Q: What does HSE06 hybrid DFT give for CaScPt2Al(100) surface (I-4m2, no. 119) (6.2 Å thick film)?
A: The density of states within about 0.2 eV of the Fermi energy is 0.385 states/eV per atom.